First-principles data

revTPSS gives tetragonal Co2RuW [I-4m2] an electronic density of states near the Fermi level (within about 0.2 eV) of 0.959 states/eV per atom, a ⟨vF⟩ of 3.203 10⁵ m/s, a spin polarisation in the vicinity of the Fermi level of -17.56 % and a maximum local spin moment of 1.202 μB.
PET-OMat-S (machine-learned potential) predicts that Ti4FeNi [P4/mmm] has a modulus of rigidity (Hill average) of 60.32 GPa, an isotropic Young's modulus in the Voigt–Reuss–Hill (VRH) scheme of 158.2 GPa, a C11 of 245.8 GPa, a C12 of 83.04 GPa, a C13 of 103.8 GPa and a C33 of 190.5 GPa.
SCAN gives orthorhombic InRuMg2 [Imm2] an electronic density of states near the Fermi level (within about 0.2 eV) of 0.240 states/eV per atom and a ⟨vF⟩ of 5.444 10⁵ m/s.
r2SCAN predicts that Na2Te5 [C2/m] has an average volume per atom of 34.3 Å³ per atom.
In the lab, unstrained SnO2 (P42/mnm) shows a band gap of 3.47 eV (298 K). HSE06 predicts that rutile tin(IV) oxide (uniaxially strained by -3% along [001]) has a theoretical Eg^dir of 3.125 eV, an elastic strain energy of 12.61 meV per atom and a uniaxial stress (tension positive) of -11.07 GPa.
SOGGA predicts that TlP [I4/m] (at 1 GPa) has an average volume per atom of 23.8 Å³ per atom.
PET-OMAD-S (machine-learned potential) gives cubic RhNbSb [F-43m] (remark: without LO-TO splitting) a maximum zone-center phonon frequency (no LO-TO splitting) of 207 cm-1.
vdW-DF3-opt2 predicts that trigonal Ti2HfBa3O9 [P-3m1] has an electron band mass of 0.63 m₀.
PBEsol predicts that hexagonal delafossite CuScO2 (uniaxially strained by -3% along [1-100]) has a static dielectric constant κ of 13.3.
PET-MAD-S 1.6 (machine-learned potential) predicts that triclinic SnIn2S5 [P1] (using the In2SnSe5 cell parameters) has a softest optical mode frequency at q = 0 (negative if unstable) of 41.51 cm-1.
HISS predicts that MgCaTe2 [P4/mmm] has an electron band mass of 0.22 m₀.
MACE-MPA-0 (machine-learned potential) predicts that rhombohedral AlAu3In3As7 [R3m] (remark: without LO-TO splitting) has a maximum zone-center phonon frequency (no LO-TO splitting) of 300 cm-1.